Calculated properties

Compound	Case	Theory	Remark	Contribution of the assigned motion to the band [%]
a-SiO2 surface at a coverage of 4.1 OH/nm²	band of the wag of CH2 bonded to C and N (mixed with the umbrella of CH3 bonded to C; twist of CH2 bonded to C and N; one mode per cell) at the reacting site after the step O-H* + (O)2Hf(NEtMe)2* → (O)3Hf(NEtMe)* + HNEtMe (earlier: Hf(NEtMe)4 binds at O-H and loses NEtMe as HNEtMe, then the grafted group loses NEtMe as HNEtMe to another O-H), 1.5 nm² supercell	r²SCAN+rVV10	one small patch, and a learned potential made the glass; the product may have lower forms	44